Calculated properties

Compound	Space group	Method	Volume after relaxation with a machine-learning interatomic potential instead of DFT [A^3/atom]	MLFF formation energy E_form of the MLFF-optimised structure without DFT re-optimisation [eV per atom]	MLP-predicted formation energy with respect to competing phases for a structure relaxed by the MLP only, without DFT [meV per atom]	observed
Ru3MnRe3B3	P63mc	a learned potential, on a structure that the potential relaxed and DFT didn't	11.36	-0.139	111	-
Al3Mn	Cmcm	a learned potential, on a structure that the potential relaxed and DFT didn't	14.65	-0.113	117	Al3Mn (phase not stated): formation enthalpy -15.3 kcal/mol (298 K)